Simulation summary

Q: What does hybrid DFT (HSE06) give for the F_O–Hf_Al pair in alpha-Al2O3 (R-3c) (charge -1, spin 1/2, about C1 symmetry, nucleus: Hf with 5 O at 2.05 to 2.37 Å and 1 F at 2.11 Å, part of the defect and with the most spin) (remark: hardly checked against measurements for such a metal; the orbital term is left out, and may be large; the isotropic part lacks core polarization)?
A: The smallest-magnitude principal value of the ¹⁷⁷Hf hyperfine tensor is -18.9 MHz, the principal component of A(¹⁷⁷Hf) with the second-largest magnitude is 19.6 MHz and the ¹⁷⁷Hf A-tensor eigenvalue of largest magnitude is 47.9 MHz.

Task: estimate the hybrid DFT (HSE06) result for the Lu_Hf–Ta_Hf pair in baddeleyite-type HfO2 (charge -1, spin 1/2, about C1 symmetry, nucleus: Hf with 7 O at 2.04 to 2.24 Å, 3.41 Å from the atom with the most spin) (remark: hardly checked against measurements for such a metal; the isotropic part lacks core polarization).
Answer: smallest-magnitude principal value of the ¹⁷⁷Hf hyperfine tensor 20.1 MHz, principal component of A(¹⁷⁷Hf) with the second-largest magnitude 21.0 MHz and ¹⁷⁷Hf A-tensor eigenvalue of largest magnitude 21.5 MHz